Calculated properties

With r²SCAN, we obtain for BaPt2GeBi (#11) a mean atomic volume of 23.5 Å³/atom. Calculations on TiPd4 (I4/m) with GGA-PBEsol yield a mean atomic volume of 14.6 Å³/atom. With BEEF-vdW, we obtain for TaMoReS6 (#8) a mean atomic volume of 19.8 Å³/atom. With GGA-PBEsol, we obtain for Ag4Al5 (#2) a mean atomic volume of 16.2 Å³/atom. Calculations on MoReS3Se (#10) with rVV10 yield a mean atomic volume of 19.1 Å³/atom. With r²SCAN, we obtain for MgSn5 (#189) a mean atomic volume of 25.9 Å³/atom. With PET-OMAD-S (machine-learned potential), we obtain for Zn2SnGeP4 (I-4) a mean atomic volume of 21.0 Å³/atom. Calculations on SrGa2S4 (#97) with MS1 yield a mean atomic volume of 24.4 Å³/atom. Calculations on ordered FeS0.5Te0.5 (#99) with rev-vdW-DF2 yield a mean atomic volume of 18.6 Å³/atom. With MACE-MPA-0 (machine-learned potential), we obtain for KSeO4 (#2) a mean atomic volume of 18.4 Å³/atom. Calculations on Hf2NiGe2 (#12) with r²SCAN yield a mean atomic volume of 16.3 Å³/atom. With r²SCAN+SOC, we obtain for Ti2Ta2Zn (#69) a mean atomic volume of 16.9 Å³/atom. Calculations on In5SnAs3Te (#1) with PET-OMat-S (machine-learned potential) yield a mean atomic volume of 32.7 Å³/atom. Calculations on Ti2MoAl (#123) with GGA-PBEsol yield a mean atomic volume of 15.7 Å³/atom. With r²SCAN, we obtain for WSO2 (#65) a mean atomic volume of 18.4 Å³/atom. Calculations on WPd8 (#139) with GGA-PBEsol yield a mean atomic volume of 14.6 Å³/atom. Calculations on MgHfNi (#189) with r²SCAN+rVV10 yield a mean atomic volume of 16.6 Å³/atom. With r²SCAN, we obtain for Tl16AlGa (C2/m) a mean atomic volume of 28.9 Å³/atom. Calculations on ordered BaMg2Te2.5S0.5 (#5) with PET-OMat-S (machine-learned potential) yield a mean atomic volume of 32.1 Å³/atom. With GGA-PBEsol, we obtain for Hf2ZrN2O3 (Amm2) a mean atomic volume of 13.9 Å³/atom. Calculations on CuZn2P2O8 (P-1) with GGA-PBEsol yield a mean atomic volume of 11.1 Å³/atom. With HSE06+D3, we obtain for HfSeH2 (#166) a mean atomic volume of 12.6 Å³/atom. Calculations on ordered In0.5Al0.5Sb (#115) with HSE yield a mean atomic volume of 32.1 Å³/atom. With GGA-PBEsol, we obtain for Ti2Pt2In (#127) a mean atomic volume of 16.8 Å³/atom. With GGA-PBEsol, we obtain for Ca3NiCu (#11) a mean atomic volume of 24.3 Å³/atom. With HSE, we obtain for NaSe (#194) a mean atomic volume of 25.7 Å³/atom. Calculations on CoPtCuAl5 (P4mm) with MACE-MPA-0 (machine-learned potential) yield a mean atomic volume of 14.0 Å³/atom. With GGA-PBEsol, we obtain for TiNb2Mo3 (#38) a mean atomic volume of 16.0 Å³/atom. Calculations on ZrSnSe4 (#13) with r²SCAN+D3(BJ) yield a mean atomic volume of 26.4 Å³/atom. Calculations on Ta3VS10 (#6) with PET-MAD-S 1.6+D3(BJ) (machine-learned potential) yield a mean atomic volume of 26.7 Å³/atom. With GGA-PBEsol, we obtain for BaRuTeO6 (P312) a mean atomic volume of 15.2 Å³/atom. With r²SCAN, we obtain for ordered Mg0.5Cd1.5Cu3Si (#156) a mean atomic volume of 14.4 Å³/atom.